DFT results

* monoclinic CsH₂N (Cm), (100) plane strained biaxially by +2%: r²SCAN+D3(BJ) lowest optical phonon at the zone centre (negative if imaginary) 44.84 cm⁻¹, mean electronic relative permittivity 2.733, long-wavelength refractive index (mean over directions) 1.653
* monoclinic Mn₆SSe₂Te₃ (Pm), fixed Mg₆SSe₂Te₃ cell: PBEsol+DMFT largest lasting moment of a d shell in the paramagnet 4.832 μB, largest instantaneous moment of a d shell 4.849 μB